CoNiSi₄ (#123) by r2SCAN (remark: doubtful: it includes the strain energy of another functional's geometry) → enthalpy of formation -0.4 eV/atom
BePbSTe (R3m) by rev-vdW-DF2 → enthalpy of formation -0.5 eV/atom